crystal  case  method  remark  result
the transition state of the gas-phase reaction HfCl4 + SiH3OSiOSiH3 → Hf(SiCl(OSiH3)2)Cl3  singlet path, step 2 of 2; second reactant: a molecular model of a twofold Si, which is a silylene; surface modeled: silica  ωB97X-D3(BJ)  -  r_Hf–Cl (bond cleaved in the reaction) 3.47 Å; Mayer bond index of the Hf-Cl bond that the reaction cleaves 0.11; Hf-Si bond distance (bond that forms during the reaction) 2.67 Å; Mayer bond order of the Hf–Si bond formed in the reaction 0.90; Si-Cl bond distance (bond that forms during the reaction) 2.10 Å; Mayer bond order of the Si–Cl bond formed in the reaction 1.05
gaseous HfCl(OMe)3⁻  doublet, anion of: chlorotrimethoxohafnium  ωB97X-D3(BJ)  the ion is at best metastable  distance between Hf and Cl 2.530 Å; shortest Hf–O bond length (central atom to ligand) 1.993 Å; maximum Hf–O distance (central atom to ligand) 2.004 Å; smallest ∠(Cl–Hf–O) 87 degrees; largest Cl–Hf–O bond angle 164 degrees; smallest O–Hf–O bond angle 93 degrees